With r²SCAN+rVV10, we obtain for Li₂RuH₈ (I-42m) a heat of formation of -0.23 eV per atom.

With r²SCAN+rVV10, we obtain for LiCu₂NbSe₄ (I-4) a heat of formation of -0.65 eV per atom.

With r²SCAN+rVV10, we obtain for FeThS₃ (Cmcm) a heat of formation of -1.59 eV per atom.

With DFT-r2SCAN, we obtain for MnNi₄P (Pmn2₁) a heat of formation of -0.29 eV per atom.